Compound; Symmetry; Case; Theory; Remark; Result
Zr2Ti3Ir; R-3m, rhombohedral; point defect Hf_Zr, on 1 of 8 sublattice sites; DFT-r2SCAN; -; density of states within about 0.4 eV of the Fermi energy 1.112 states/eV per atom
LaRuGeSi2; I4mm, tetragonal; -; SOGGA; -; density of states within about 0.4 eV of the Fermi energy 0.377 states/eV per atom
Pd5Zn6; C2/m, monoclinic; -; DFT-PBEsol; doubtful: it relaxed to a cell whose proportions differ from the given one's by over 8%; "density of states within about 0.4 eV of the Fermi energy 0.310 states/eV per atom; Hill shear modulus 38.35 GPa; isotropic Young's modulus in the Voigt–Reuss–Hill (VRH) scheme 105.4 GPa; νH 0.374; longitudinal wave velocity of the polycrystalline aggregate 4.441 km/s; polycrystalline transverse sound velocity 1.991 km/s"
TbNi4Au; F-43m, cubic; point defect Ni_Au⁰, 24-site supercell; HISS; -; "density of states within about 0.4 eV of the Fermi energy 0.277 states/eV per atom; spin polarisation of the electronic states near the Fermi level -3.29 %; total spin moment ms of the cell 34.07 μB; largest local spin magnetic moment μ_spin 5.934 μB"
SrPt6Ga4; P-6m2, hexagonal; point defect C_i⁰, 33-site supercell; rev-vdW-DF2; -; density of states within about 0.4 eV of the Fermi energy 0.377 states/eV per atom
La3Y2ScTe6; C2/m, monoclinic; point defect V_Te⁰ (next to 3 La, 2 Sc and 1 Y), 36-site supercell; AM05; -; density of states within about 0.4 eV of the Fermi energy 0.711 states/eV per atom
Sn3Ge4; C2/m, monoclinic; -; DFT-r2SCAN; -; density of states within about 0.4 eV of the Fermi energy 0.049 states/eV per atom
ordered Sn0.6Ge0.4; C2, monoclinic; point defect V_Ge⁰ (site 2 of 4), 30-site supercell; HSEsol; -; density of states within about 0.4 eV of the Fermi energy 0.205 states/eV per atom